First-principles data

When hexagonal PdS in P6₃/mmc, no. 194 is calculated with PBEsol, the density of states N(E) averaged over approximately EF ± 0.4 eV is 0.557 states/eV per atom.
When the rhombohedral GaAl₃PSb₃(11-20) surface in R3m, no. 160 (film thickness 10.6 Å) is calculated with r²SCAN, the surface formation energy is 0.57 J m-2.